DFT results

## Co6TaW (P-6m2)
DFT (PBE) results
volume: 11.7 Å³/atom